CaCoFeGeSi (space group P4mm) | MACE-MPA-0 (machine-learned potential) | ΔH$_f$ -0.5 eV per atom
Hg$_3$S$_5$Zn$_2$ (space group Cm) | PET-OMat-S (machine-learned potential) | ΔH$_f$ -0.4 eV per atom
La$_3$Pb$_4$ (space group Immm) | r2SCAN meta-GGA | ΔH$_f$ -0.7 eV per atom; vs observed: La3Pb4 (phase not stated): formation enthalpy -448.1 kJ/mol (direct isoperibol calorimetry)
Ge8H19AlCl2N2 (space group P21) | rev-vdW-DF2 (remark: doubtful: it includes the strain energy of another functional's geometry) | ΔH$_f$ 0.0 eV per atom
K$_3$O$_4$Sb (space group Imm2) | SevenNet-l3i5+D3(BJ) (machine-learned potential) | ΔH$_f$ -1.6 eV per atom
In$_2$SSn (space group P1) | SevenNet-0 (machine-learned potential) | ΔH$_f$ -0.2 eV per atom
W2MoO6 (space group P-31m) | revTPSS (remark: doubtful: it includes the strain energy of another functional's geometry) | ΔH$_f$ -1.7 eV per atom
CoNi$_2$Si$_5$Ta (space group Imm2) | SOGGA11 | ΔH$_f$ -0.3 eV per atom
FeOsP$_2$ (space group P2$_1$/m) | r2SCAN meta-GGA (remark: doubtful: it includes the strain energy of another functional's geometry) | ΔH$_f$ -0.3 eV per atom
NaRb$_2$S$_9$Ta$_3$ (space group P$\bar{3}$m1) | r2SCAN meta-GGA | ΔH$_f$ -1.1 eV per atom
AgAl$_3$NiPtZr$_3$ (space group P$\bar{6}$) | WC (remark: doubtful: it includes the strain energy of another functional's geometry) | ΔH$_f$ -0.7 eV per atom
AlNbRu (space group Pmma) | r2SCAN meta-GGA | ΔH$_f$ -0.3 eV per atom